Simulation summary

gas-phase dissociation AlH(SMe) → AlH + SMe
functional: B2GP-PLYP-D3(BJ)//ωB97X-D3(BJ)
remark: not checked against measurements
bond dissociation energy at 0 K: 2.42 eV